## CH3C(CH3)O(a) → CH3C(CH2)O(a) + H(a) on TiN(100)-N/Ti
optB88-vdW//rev-vdW-DF2 results
remark: not checked against measurements
ΔrE for separately adsorbed species: 0.03 eV

## CH2CHCH_ad → CHCHCH_ad + H_ad on δ-Ni2Si (100) (Ni-terminated, axes b < a < c)
RPBE//rev-vdW-DF2 results
remark: not checked against measurements
ΔrE for separately adsorbed species: 0.14 eV